Calculated properties

[LAK on r2SCAN geometries] amorphous multicomponent oxide with In, Ga and Zn cations in a mole ratio of 5:1:3, H atom (neighbours Zn at 1.63 Å (which has 3 O), Zn at 1.77 Å (4 O); nearest O at 2.71 and 2.71 Å) at an O vacancy holding one H (charge 0; as H on metal; the missing O was bonded to 2 In and 2 Zn; nearest metals Zn at 2.0 Å, In at 2.1 Å, In at 2.1 Å, Zn at 3.2 Å and Zn at 3.5 Å) (remark: not checked against measurements; a learned potential made the glass; it may ionize in a larger cell; this form is never the stable one in HSE06): isotropic ¹H hyperfine coupling = 65.1 MHz, principal ¹H hyperfine value (smallest in size) = 62.7 MHz, principal ¹H hyperfine value (middle in size) = 63.2 MHz, principal ¹H hyperfine value (largest in size) = 69.2 MHz
[LAK on r2SCAN geometries] low-density amorphous InGaZnO4 (5.24 g/cm³), H atom (neighbours Zn at 1.56 Å (which has 2 O), Zn at 1.99 Å (4 O); nearest O at 2.50 and 2.64 Å) at an O vacancy with one H 2.5 Å away (charge 0; as H on metal; the missing O was bonded to 1 Ga and 2 Zn; the metals nearest to the vacant site are Ga at 1.7 Å, Zn at 1.8 Å, Zn at 2.2 Å, Ga at 3.5 Å and Zn at 3.6 Å) (remark: not checked against measurements; a learned potential made the glass; this form is never the stable one in HSE06): isotropic ¹H hyperfine coupling = 75.4 MHz, principal ¹H hyperfine value (smallest in size) = 73.3 MHz, principal ¹H hyperfine value (middle in size) = 73.7 MHz, principal ¹H hyperfine value (largest in size) = 79.3 MHz
[r2SCAN] amorphous multicomponent oxide with In, Ga and Zn cations in a mole ratio of 2:3:1, H atom (neighbours Zn at 1.69 Å (which has 3 O), Ga at 1.76 Å (4 O); nearest O at 2.56 and 2.65 Å) at an O vacancy holding one H (charge 0; as H on metal; the missing O was bonded to 1 In, 1 Ga and 1 Zn; nearest metals Ga at 1.9 Å, Zn at 2.0 Å, In at 2.1 Å, In at 3.2 Å and In at 3.2 Å) (remark: not checked against measurements; a learned potential made the glass; it may ionize in a larger cell; this form is never the stable one in HSE06): isotropic ¹H hyperfine coupling = 64 MHz, principal ¹H hyperfine value (smallest in size) = 57.1 MHz, principal ¹H hyperfine value (middle in size) = 58.9 MHz, principal ¹H hyperfine value (largest in size) = 75.9 MHz
[r2SCAN] amorphous gallium zinc oxide with an atomic Ga:Zn ratio of 1:2, H atom (neighbours Ga at 1.62 Å (which has 3 O), Zn at 1.97 Å (3 O); nearest O at 2.76 and 2.85 Å) at an O vacancy holding one H (charge 0; as H on metal; the missing O was bonded to 1 Ga and 3 Zn; nearest metals Ga at 2.0 Å, Zn at 2.0 Å, Zn at 2.3 Å, Zn at 2.4 Å and Ga at 3.6 Å) (remark: not checked against measurements; a learned potential made the glass; this form is never the stable one in HSE06): isotropic ¹H hyperfine coupling = 39.3 MHz, principal ¹H hyperfine value (smallest in size) = 35.9 MHz, principal ¹H hyperfine value (middle in size) = 37.2 MHz, principal ¹H hyperfine value (largest in size) = 44.6 MHz
[HSE06 on r2SCAN geometries] amorphous Ga2O3, H atom (neighbours Ga at 1.52 Å (which has 4 O); nearest O at 2.35 and 2.52 Å) at an O vacancy with one H 2.5 Å away (charge 0; as H on metal; the missing O was bonded to 3 Ga; the metals nearest to the vacant site are Ga at 1.8 Å, Ga at 1.8 Å, Ga at 2.5 Å, Ga at 3.1 Å and Ga at 3.4 Å) (remark: not checked against measurements; a learned potential made the glass; this form is never the stable one in HSE06): isotropic ¹H hyperfine coupling = 24.9 MHz, principal ¹H hyperfine value (smallest in size) = 22.5 MHz, principal ¹H hyperfine value (middle in size) = 23.5 MHz, principal ¹H hyperfine value (largest in size) = 28.7 MHz
[r2SCAN] amorphous indium zinc oxide with an atomic In:Zn ratio of 2:1, H atom (neighbours Zn at 1.61 Å (which has 3 O), Zn at 1.66 Å (3 O); nearest O at 2.54 and 2.55 Å) at an O vacancy holding one H (charge 0; as H on metal; the missing O was bonded to 2 In and 2 Zn; nearest metals Zn at 1.8 Å, Zn at 2.1 Å, In at 2.5 Å, In at 2.8 Å and In at 3.1 Å) (remark: not checked against measurements; a learned potential made the glass; it may ionize in a larger cell; this form is never the stable one in HSE06): isotropic ¹H hyperfine coupling = 37.7 MHz, principal ¹H hyperfine value (smallest in size) = 35.6 MHz, principal ¹H hyperfine value (middle in size) = 35.9 MHz, principal ¹H hyperfine value (largest in size) = 41.6 MHz
[r2SCAN] amorphous multicomponent oxide with In, Ga and Zn cations in a mole ratio of 4:2:3, H atom (neighbours Ga at 1.69 Å (which has 4 O), In at 1.91 Å (3 O); nearest O at 2.60 and 2.64 Å) at an O vacancy holding one H (charge 0; as H on metal; the missing O was bonded to 2 In and 1 Zn; nearest metals Zn at 1.9 Å, In at 1.9 Å, In at 2.9 Å, In at 2.9 Å and Ga at 3.2 Å) (remark: not checked against measurements; a learned potential made the glass; this form is never the stable one in HSE06): isotropic ¹H hyperfine coupling = 153 MHz, principal ¹H hyperfine value (smallest in size) = 147 MHz, principal ¹H hyperfine value (middle in size) = 149 MHz, principal ¹H hyperfine value (largest in size) = 162 MHz
[HSE06 on r2SCAN geometries] amorphous multicomponent oxide with In, Ga and Zn cations in a mole ratio of 2:1:2, H atom (neighbours Zn at 1.64 Å (which has 3 O), Ga at 1.66 Å (4 O), In at 2.23 Å (4 O); nearest O at 2.33 and 2.48 Å) at an O vacancy with one H 3.6 Å away (charge 0; as H on metal; the missing O was bonded to 1 In, 1 Ga and 1 Zn; the metals nearest to the vacant site are In at 1.9 Å, In at 2.0 Å, In at 2.1 Å, In at 3.3 Å and In at 3.8 Å) (remark: not checked against measurements; a learned potential made the glass; this form is never the stable one in HSE06): isotropic ¹H hyperfine coupling = 17.1 MHz, principal ¹H hyperfine value (smallest in size) = 15.1 MHz, principal ¹H hyperfine value (middle in size) = 16.1 MHz, principal ¹H hyperfine value (largest in size) = 20.1 MHz
[r2SCAN] amorphous indium zinc oxide with an atomic In:Zn ratio of 1:5, H atom (neighbours Zn at 1.75 Å (which has 3 O), Zn at 1.80 Å (3 O); nearest O at 2.70 and 2.79 Å) at an O vacancy holding one H (charge 0; as H on metal; the missing O was bonded to 1 In and 3 Zn; nearest metals Zn at 1.9 Å, Zn at 2.2 Å, Zn at 2.2 Å, In at 2.7 Å and Zn at 3.1 Å) (remark: not checked against measurements; a learned potential made the glass; it may ionize in a larger cell; this form is never the stable one in HSE06): isotropic ¹H hyperfine coupling = 22.9 MHz, principal ¹H hyperfine value (smallest in size) = 21.2 MHz, principal ¹H hyperfine value (middle in size) = 21.3 MHz, principal ¹H hyperfine value (largest in size) = 26.2 MHz
[LAK on r2SCAN geometries] amorphous indium gallium oxide with an atomic In:Ga ratio of 1:5, H atom (neighbours Ga at 1.58 Å (which has 4 O); nearest O at 2.46 and 2.54 Å) at an O vacancy holding one H (charge 0; as H on metal; the missing O was bonded to 3 Ga; nearest metals Ga at 1.8 Å, Ga at 2.1 Å, Ga at 2.1 Å, In at 3.2 Å and Ga at 3.4 Å) (remark: not checked against measurements; a learned potential made the glass; it may ionize in a larger cell; this form is never the stable one in HSE06): isotropic ¹H hyperfine coupling = 75.1 MHz, principal ¹H hyperfine value (smallest in size) = 72.7 MHz, principal ¹H hyperfine value (middle in size) = 73.7 MHz, principal ¹H hyperfine value (largest in size) = 78.9 MHz
[LAK on r2SCAN geometries] amorphous multicomponent oxide with In, Ga and Zn cations in a mole ratio of 1:1:2, H atom (neighbours Zn at 1.61 Å (which has 3 O), Zn at 2.21 Å (4 O), In at 2.34 Å (6 O); nearest O at 2.34 and 2.52 Å) at an O vacancy with one H 4.3 Å away (charge 0; as H on metal; the missing O was bonded to 2 In and 2 Zn; the metals nearest to the vacant site are Zn at 1.9 Å, In at 2.1 Å, Zn at 2.2 Å, Zn at 2.6 Å and Zn at 3.2 Å) (remark: not checked against measurements; a learned potential made the glass; it may ionize in a larger cell; this form is never the stable one in HSE06): isotropic ¹H hyperfine coupling = 27.3 MHz, principal ¹H hyperfine value (smallest in size) = 26.5 MHz, principal ¹H hyperfine value (middle in size) = 26.6 MHz, principal ¹H hyperfine value (largest in size) = 28.8 MHz
[LAK on r2SCAN geometries] amorphous multicomponent oxide with In, Ga and Zn cations in a mole ratio of 2:1:1, H atom (neighbours Ga at 1.57 Å (which has 3 O), Ga at 1.99 Å (4 O); nearest O at 2.46 and 2.49 Å) at an O vacancy with one H 2.4 Å away (charge 0; as H on metal; the missing O was bonded to 1 In and 2 Ga; the metals nearest to the vacant site are In at 1.8 Å, In at 2.4 Å, Ga at 2.6 Å, Zn at 3.0 Å and Ga at 3.5 Å) (remark: not checked against measurements; a learned potential made the glass; this form is never the stable one in HSE06): isotropic ¹H hyperfine coupling = 45.7 MHz, principal ¹H hyperfine value (smallest in size) = 41.9 MHz, principal ¹H hyperfine value (middle in size) = 43.4 MHz, principal ¹H hyperfine value (largest in size) = 51.9 MHz